{"compound": "SbP4O12", "space_group": "C2/c", "method": "HSE06 hybrid DFT", "calculated lowest direct bandgap [eV]": 1.26, "bandgap calculated with spin–orbit coupling (SOC) [eV]": 1.23}
{"compound": "Au1 Ga4 Y5", "space_group": "P4/mmm, tetragonal", "method": "r2SCAN meta-GGA", "average QTAIM atomic volume of Y [Å3]": 16.9, "average QTAIM atomic volume of Au [Å3]": 30.6, "average QTAIM atomic volume of Ga [Å3]": 28.2}
{"compound": "O9 Sr3 Tc2 Zn1", "space_group": "P-3m1, trigonal", "method": "r2SCAN meta-GGA", "n-type DOS effective mass [m₀]": 4.9, "Nc at 300 K [cm⁻³]": 2.7e+20, "energy distance to the next-lowest conduction band with the same spin orientation [eV]": 0.01, "hole effective mass [m₀]": 2.7, "DOS effective mass m*_DOS (holes) [m₀]": 8.2, "VB effective density of states at 300 K [cm⁻³]": 5.9e+20}
{"compound": "Au4 In2 Sr3", "space_group": "C2/m, monoclinic", "method": "r2SCAN meta-GGA", "number of electrons in occupied 5d states per Au atom": 9.8, "centre of gravity of the occupied Au 5d states with respect to the Fermi energy [eV]": -4.60, "number of electrons in occupied 5s states per In atom": 1.6, "centre of gravity of the occupied In 5s states with respect to the Fermi energy [eV]": -5.34, "number of electrons in occupied 5p states per In atom": 2.6, "centre of gravity of the occupied In 5p states with respect to the Fermi energy [eV]": -2.39}